Simulation summary

At the LDA level, a (100)-oriented monoclinic GeSiTi2 surface [C2/m] (4.4 Å film) (remark: doubtful: it includes the strain energy of another functional's geometry) shows a surface energy per unit area of 1.23 J m-2. At the PBE level, a (001)-oriented tetragonal F2H2K2Mg surface [I4/mmm] (13.3 Å film) (remark: doubtful: it includes the strain energy of another functional's geometry) shows a surface energy per unit area of 0.12 J m-2. According to PET-OMat-S (machine-learned potential), the (111) surface of LaB6 [Pm-3m] (4.8 Å film) has a surface energy per unit area of 1.60 J m-2. According to LDA, a (11-20)-oriented hexagonal CdFPZn surface [P-6m2] (6.1 Å film) has a surface energy per unit area of 0.51 J m-2. According to revTPSS, a (10-10)-oriented rhombohedral magnesium germanium nitride surface [R-3m] (5.1 Å film) (remark: doubtful: it includes the strain energy of another functional's geometry) has a surface energy per unit area of 1.99 J m-2. At the PBE+D3 level, a (100)-oriented monoclinic Au3CuSn4 surface [C2/m] (16.1 Å film) (remark: doubtful: it includes the strain energy of another functional's geometry) shows a surface energy per unit area of 1.19 J m-2. At the PBEsol level, a (001)-oriented orthorhombic Ge2MnNi2 surface [Cmcm] (14.9 Å film) (remark: doubtful: it includes the strain energy of another functional's geometry) shows a surface energy per unit area of 1.06 J m-2. At the PBE level, a (100)-oriented monoclinic Ta2TiW3 surface [P2/m] (5.6 Å film) shows a surface energy per unit area of 3.13 J m-2.